Simulation summary

1. B3Se2S (P-3m1): hybrid DFT (HSE06) calculated band gap 2.48 eV
2. RuOF2 (C2/c): hybrid DFT (HSE06) calculated band gap 1.97 eV
3. Mg3Zn15Ge2F40 (P1): DFT (r2SCAN) calculated band gap 3.79 eV
4. Na2LaAcO2N2H2 (C2/m): DFT (r2SCAN) calculated band gap 2.36 eV